Calculated properties

## silicon, Au–Bi defect pair (AuSi–BiSi), charge -1, spin 1/2, about C1 symmetry, nucleus: Au with 3 Si at 2.35 to 2.38 Å and 1 Bi at 2.78 Å, part of the defect, 2.38 Å from the atom with the most spin
DD-PBE0 on HSE06 geometries results
remark: transition-metal guests' couplings missed their lab check; the orbital term is left out, and may be large
isotropic hyperfine parameter a for ¹⁹⁷Au: -31.7 MHz
¹⁹⁷Au anisotropic hyperfine coupling b (A_∥ = a + 2b): 18.3 MHz